According to RPBE//rev-vdW-DF2, the reaction Ni(tmeda)Cl2(g) → Ni(s) + 5/2 C(s) + N2(g) + 7/2 CH4(g) + 2 HCl(g) (tmeda: tetramethylethylenediamine) (remark: this method missed its lab check, putting depositions too far uphill) has an electronic energy of reaction of -2.02 eV, a free energy change of the reaction at 200 °C, 1 bar of each gas of -6.52 eV, a free energy change of the reaction at 300 °C, 1 bar of each gas of -7.32 eV and a free energy change of the reaction at 400 °C, 1 bar of each gas of -8.12 eV. According to RPBE//rev-vdW-DF2, the reaction Ni(iPr-dad)2(g) + Al(CH3)3(g) + 3/2 H2(g) → NiAl(s) + 2 iPr-dad(g) + 3 CH4(g) (iPr-dad: 1,4-diisopropyl-1,4-diazabutadiene) (remark: this method missed its lab check, putting depositions too far uphill) has an electronic energy of reaction of -3.68 eV, a free energy change of the reaction at 200 °C, 1 bar of each gas of -4.57 eV, a free energy change of the reaction at 300 °C, 1 bar of each gas of -4.80 eV and a free energy change of the reaction at 400 °C, 1 bar of each gas of -5.01 eV. At the RPBE//rev-vdW-DF2 level, the reaction Mo((CH3)3CN)2(N(CH3)2)2(g) + 2 SiH4(g) → MoSi2(s) + 2 CH3C(CH2)CH3(g) + 2 CH3NCH2(g) + 6 H2(g) + N2(g) (remark: this method missed its lab check, putting depositions too far uphill) shows an electronic energy of reaction of 1.22 eV, a free energy change of the reaction at 200 °C, 1 bar of each gas of -4.77 eV, a free energy change of the reaction at 300 °C, 1 bar of each gas of -5.84 eV and a free energy change of the reaction at 400 °C, 1 bar of each gas of -6.92 eV. According to rev-vdW-DF2, the reaction 7 AlH3(N(CH3)3)(g) + 4 Ti(CH3)Cl3(g) → Al3Ti(s) + 3 TiCl4(g) + 4 AlH2(CH3)(g) + 7 N(CH3)3(g) + 13/2 H2(g) (remark: this method missed its lab check, putting depositions too far uphill) has an electronic energy of reaction of 2.19 eV, a free energy change of the reaction at 200 °C, 1 bar of each gas of -4.17 eV, a free energy change of the reaction at 300 °C, 1 bar of each gas of -5.38 eV and a free energy change of the reaction at 400 °C, 1 bar of each gas of -6.59 eV. At the r2SCAN+rVV10//rev-vdW-DF2 level, the reaction 92/5 Ti5Si3(s) + Ti(N(CH3)2)4(g) → 69/5 Ti5Si4(s) + 12 TiH2(s) + 8 TiC(s) + 4 TiN(s) (remark: this method missed its lab check, putting depositions too far uphill) shows an electronic energy of reaction of -29.74 eV, a free energy change of the reaction at 200 °C, 1 bar of each gas of -28.41 eV, a free energy change of the reaction at 300 °C, 1 bar of each gas of -27.74 eV and a free energy change of the reaction at 400 °C, 1 bar of each gas of -27.05 eV. According to rev-vdW-DF2, the reaction WO2Cl2(g) + 1/4 (CH3)3CNH2(g) → W(s) + CO2(g) + 2 HCl(g) + 1/4 NH3(g) (remark: this method missed its lab check, putting depositions too far uphill) has an electronic energy of reaction of 2.12 eV, a free energy change of the reaction at 200 °C, 1 bar of each gas of 0.74 eV, a free energy change of the reaction at 300 °C, 1 bar of each gas of 0.49 eV and a free energy change of the reaction at 400 °C, 1 bar of each gas of 0.24 eV. According to RPBE//rev-vdW-DF2, the reaction Ni(iPr-dad)2(g) + 10 CH3CH2OH(g) → Ni(s) + 10 CH2CHOH(g) + 4 HCN(g) + 12 CH4(g) (iPr-dad: 1,4-diisopropyl-1,4-diazabutadiene) (remark: this method missed its lab check, putting depositions too far uphill) has an electronic energy of reaction of 5.59 eV, a free energy change of the reaction at 200 °C, 1 bar of each gas of -7.01 eV, a free energy change of the reaction at 300 °C, 1 bar of each gas of -9.28 eV and a free energy change of the reaction at 400 °C, 1 bar of each gas of -11.55 eV. According to RPBE//rev-vdW-DF2, the reaction 4 Co(s) + Si2H6(g) → 2 Co2Si(s) + 3 H2(g) (remark: not checked against measurements) has an electronic energy of reaction of -2.51 eV, a free energy change of the reaction at 200 °C, 1 bar of each gas of -3.45 eV, a free energy change of the reaction at 300 °C, 1 bar of each gas of -3.62 eV and a free energy change of the reaction at 400 °C, 1 bar of each gas of -3.80 eV. At the optB88-vdW//rev-vdW-DF2 level, the reaction Sc(acac)3(g) + 11/2 Si2Cl6(g) + 1/2 H2(g) → ScSi(s) + 10 SiCl2(g) + 9/2 C2H2(g) + 6 CO(g) + 13 HCl(g) (acac: acetylacetonate) (remark: this method missed its lab check, putting depositions too far uphill) shows an electronic energy of reaction of 48.98 eV, a free energy change of the reaction at 200 °C, 1 bar of each gas of 26.37 eV, a free energy change of the reaction at 300 °C, 1 bar of each gas of 22.24 eV and a free energy change of the reaction at 400 °C, 1 bar of each gas of 18.13 eV. At the RPBE//rev-vdW-DF2 level, the reaction Co(acac)2(g) + 2/3 Si3H8(g) → CoSi2(s) + 6/5 CH2CCCCH2(g) + 4 CO(g) + 109/15 H2(g) (acac: acetylacetonate) (remark: this method missed its lab check, putting depositions too far uphill) shows an electronic energy of reaction of 7.73 eV, a free energy change of the reaction at 200 °C, 1 bar of each gas of -0.80 eV, a free energy change of the reaction at 300 °C, 1 bar of each gas of -2.26 eV and a free energy change of the reaction at 400 °C, 1 bar of each gas of -3.74 eV. According to rev-vdW-DF2, the reaction 2 Ni(acac)2(g) + 13/2 [AlH(CH3)2]2(g) → Ni2Al3(s) + 4 Al(acac)(CH3)2(g) + 6 Al(CH3)3(g) + 13/2 H2(g) (acac: acetylacetonate) (remark: this method missed its lab check, putting depositions too far uphill) has an electronic energy of reaction of -7.90 eV, a free energy change of the reaction at 200 °C, 1 bar of each gas of -13.52 eV, a free energy change of the reaction at 300 °C, 1 bar of each gas of -14.59 eV and a free energy change of the reaction at 400 °C, 1 bar of each gas of -15.67 eV. According to RPBE//rev-vdW-DF2, the reaction Ti(CH3CH(CH3)O)4(g) + 2 SiH4(g) → TiSi2(s) + 3 CH3C(CH3)O(g) + C2H2(g) + CO(g) + 8 H2(g) (remark: this method missed its lab check, putting depositions too far uphill) has an electronic energy of reaction of 8.47 eV, a free energy change of the reaction at 200 °C, 1 bar of each gas of 0.58 eV, a free energy change of the reaction at 300 °C, 1 bar of each gas of -0.79 eV and a free energy change of the reaction at 400 °C, 1 bar of each gas of -2.17 eV. At the optB88-vdW//rev-vdW-DF2 level, the reaction MoCp(CO)2(NO)(g) + 11/16 CH3CH2OH(g) → Mo(s) + 7/8 CpH(g) + 1/8 CH2CHCCH(g) + 11/16 CH3CHO(g) + 3/2 CO2(g) + 5/8 HCN(g) + 3/16 N2(g) (remark: this method missed its lab check, putting depositions too far uphill) shows an electronic energy of reaction of 0.27 eV, a free energy change of the reaction at 200 °C, 1 bar of each gas of -1.43 eV, a free energy change of the reaction at 300 °C, 1 bar of each gas of -1.75 eV and a free energy change of the reaction at 400 °C, 1 bar of each gas of -2.07 eV. At the r2SCAN+rVV10//rev-vdW-DF2 level, the reaction 178/5 CuAl(s) + Cu(hfac)2(g) → 61/15 Cu9Al4(s) + 4/3 Al2O3(s) + 19/6 Al4C3(s) + 4 AlF3(s) + 1/2 CH4(g) (hfac: hexafluoroacetylacetonate) (remark: this method missed its lab check, putting depositions too far uphill) shows an electronic energy of reaction of -52.62 eV, a free energy change of the reaction at 200 °C, 1 bar of each gas of -50.97 eV, a free energy change of the reaction at 300 °C, 1 bar of each gas of -50.56 eV and a free energy change of the reaction at 400 °C, 1 bar of each gas of -50.18 eV. At the r2SCAN+rVV10//rev-vdW-DF2 level, the net deposition reaction ZrI$_{4}$ (g) + 4 SiH$_{2}$I$_{2}$ (g) -> ZrSi$_{2}$ (s) + 2 SiI$_{2}$ (g) + 8 HI (g) (remark: this method missed its lab check, putting depositions too far uphill) shows an electronic energy of reaction of 9.03 eV, a free energy change of the reaction at 200 °C, 1 bar of each gas of 5.58 eV, a free energy change of the reaction at 300 °C, 1 bar of each gas of 4.95 eV and a free energy change of the reaction at 400 °C, 1 bar of each gas of 4.32 eV. At the rev-vdW-DF2 level, the reaction 3 Ni(s) + O3(g) → 3 NiO(s) (remark: not checked against measurements) shows an electronic energy of reaction of -5.80 eV, a free energy change of the reaction at 200 °C, 1 bar of each gas of -4.87 eV, a free energy change of the reaction at 300 °C, 1 bar of each gas of -4.68 eV and a free energy change of the reaction at 400 °C, 1 bar of each gas of -4.50 eV. According to optB88-vdW//rev-vdW-DF2, the reaction Cu(acac)2(g) + H2(g) → Cu(s) + Hacac(g) + CH3CCH(g) + CH2CO(g) + H2O(g) (Hacac: acetylacetone (enol), acac: acetylacetonate) (remark: this method missed its lab check, putting depositions too far uphill) has an electronic energy of reaction of 2.26 eV, a free energy change of the reaction at 200 °C, 1 bar of each gas of 0.42 eV, a free energy change of the reaction at 300 °C, 1 bar of each gas of 0.06 eV and a free energy change of the reaction at 400 °C, 1 bar of each gas of -0.30 eV. At the r2SCAN+rVV10//rev-vdW-DF2 level, the reaction Ni(acac)2(g) + SiH4(g) → NiSi(s) + 2 Hacac(g) + H2(g) (Hacac: acetylacetone (enol), acac: acetylacetonate) (remark: this method missed its lab check, putting depositions too far uphill) shows an electronic energy of reaction of -1.51 eV, a free energy change of the reaction at 200 °C, 1 bar of each gas of -2.19 eV, a free energy change of the reaction at 300 °C, 1 bar of each gas of -2.34 eV and a free energy change of the reaction at 400 °C, 1 bar of each gas of -2.49 eV. According to r2SCAN+rVV10//rev-vdW-DF2, the reaction Ti(C6H6)2(g) + (CH3)2NNH2(g) → TiN(s) + 2 C6H6(g) + HN(CH3)2(g) + 1/2 H2(g) (remark: this method missed its lab check, putting depositions too far uphill) has an electronic energy of reaction of -4.49 eV, a free energy change of the reaction at 200 °C, 1 bar of each gas of -5.54 eV, a free energy change of the reaction at 300 °C, 1 bar of each gas of -5.73 eV and a free energy change of the reaction at 400 °C, 1 bar of each gas of -5.92 eV. According to RPBE//rev-vdW-DF2, the reaction Cu(P(CH3)3)(acac)(g) + 3/2 [Al(N(CH3)2)3]2(g) → CuAl2(s) + Al(N(CH3)2)2(acac)(g) + P(CH3)3(g) + 7/2 HN(CH3)2(g) + 7/2 CH3NCH2(g) (acac: acetylacetonate) (remark: this method missed its lab check, putting depositions too far uphill) has an electronic energy of reaction of 3.21 eV, a free energy change of the reaction at 200 °C, 1 bar of each gas of -2.50 eV, a free energy change of the reaction at 300 °C, 1 bar of each gas of -3.59 eV and a free energy change of the reaction at 400 °C, 1 bar of each gas of -4.67 eV.